{"compound": "Ga2Al3As3Sb2", "space_group": "R3m", "system": "+1% biaxial strain in the (11-20) plane", "method": "GGA-PBEsol", "energy relative to the unstrained cell [meV/atom]": 1.717, "mean in-plane stress, positive in tension [GPa]": 1.179}
{"compound": "Sn2GeSiO8", "space_group": "Pmmm", "system": "-0.8% uniaxial strain along [100]", "method": "rigid-ion Morse (force field)", "volume [Å³ per atom]": 10.4}